## (0001)-oriented CrN₃Sr₃ surface in P6₃/m, 7.9 Å film
PET-OMat-S (machine-learned potential) results
specific surface energy: 0.47 J/m^2

## (110)-oriented β-gallium(III) nitride surface, 7.9 Å film
PET-OMat-S (machine-learned potential) results
specific surface energy: 1.75 J/m^2

## (100)-oriented Cu₂IN surface in C2, 9.4 Å film
GGA-PBEsol results
specific surface energy: 0.34 J/m^2

## (111)-oriented AlSc₃ surface in Pm3̄m, 5.1 Å film
GGA-PBEsol results
specific surface energy: 1.38 J/m^2